Formula; Case; Method; Result
transition state of the gas-phase ligand exchange Pt(MeCp)(CH3)3 + SiCl4 → Pt(MeCp)(CH3)2Cl + SiCl3CH3; singlet pathway; ωB97X-D3(BJ); "magnitude of the imaginary frequency 121 cm-1; total Hirshfeld charge on the first reactant's atoms 0.57 e"
first-order saddle point on the gas-phase ligand-exchange pathway from GeH4 + SiH2I2 to GeH3I + SiH3I; singlet pathway; ωB97X-D3(BJ); "magnitude of the imaginary frequency 218 cm-1; Ge-Si distance (additional bond between the two reactants) 2.95 Å; Ge-Si Mayer bond order (additional bond between the two reactants) 0.21; total Hirshfeld charge on the first reactant's atoms 0.23 e"